First-principles data

Crystal	Space group	Theory	Density [g/cm3]	Signed distance to the hull of all other phases (positive above) [meV atom⁻¹]
SrV2O5	Pmmn	r2SCAN+U	4.19	-1